Lu2 O3 [Cmcm] was studied in MACE-MPA-0 (machine-learned potential), where its heat of formation equals -3.72 eV per atom. As measured, Lu2 O3 (Ia-3) has a formation enthalpy of -1878.2 kJ/mol, or -3.8932 eV/atom (298.15 K). Ba1 Nd2 O4 [Cmcm] was studied in PBEsol, where its heat of formation equals -3.21 eV per atom. Within MS0, Ba2 In7 Pd1 [P-4m2] (remark: doubtful: it includes the strain energy of another functional's geometry) is found to have a heat of formation of -0.51 eV per atom. Cu1 V1 [P4/mmm] was studied in RPA@r²SCAN, where its heat of formation equals 0.17 eV per atom.